Simulation summary

At the BEEF-vdW level, HgPbSn4Se6 [C2/m, No. 12] (remark: doubtful: it includes the strain energy of another functional's geometry) shows an energy of mixing ΔE_mix (reference states: Sn5HgSe6 and Pb5HgSe6, both in space group C2/m) of 2.959 meV atom⁻¹.